compound	case	theory	remark	effective U parameter (correlation energy) [eV]
N on O's site in amorphous InGaZnO4	at an O site originally bonded to Ga at 1.89 Å, Zn at 2.02 Å, In at 2.18 Å	HSE	a learned potential made the glass; not checked against measurements, and a related check on crystals missed; a single hole may be bound too weakly; one site in one model	0.44